[r2SCAN] ordered Hf0.5Zr0.5O2 (space group Pc), N_{O}-Ti_{Hf}, polar orthorhombic phase, alternating Hf and Zr (001) planes, +3 charge state, 3-fold coordinated O site, C1 symmetry: ⟨d(N–O)⟩ over 2 O neighbors of the defect N = 1.445 angstrom, total magnetic moment (spin contribution) = 0 Bohr magnetons
[RPBE at r2SCAN's lattice] cubic Sc2O3 (space group Ia-3), Al_{Sc}-N_{O}, C1 geometry, q = +4: ⟨d(N–O)⟩ over 2 O neighbors of the defect N = 1.342 angstrom, ⟨d(Al–O)⟩ over 3 O neighbors of the defect Al = 1.755 angstrom